Calculated properties

According to PBEsol ΔSCF on r2SCAN geometries, an added Si atom (bonded to 4 O at 1.62 to 1.72 Å; 2.9 Å into the amorphous Al2O3 from the electrode's outer plane) at Si on Al's site (2.9 Å into the amorphous Al2O3 from the electrode's outer plane) in a stack of amorphous Al2O3 between TaN(001) electrodes with 4.8 more O per nm² (remark: atoms' shifts narrowly missed their lab check; one small model of the interface; the stack has a lower, rebuilt form; the oxide's binding energies are probably too high) has a Fermi-level-referenced Si 2p binding energy (calibrated with one measured line) of 103.26 eV.